* PbSeSnTe (space group P4/mmm): DFT (PBEsol) energy of mixing from PbSnTe2 and PbSnSe2 in the P4/mmm structure 46.13 meV/atom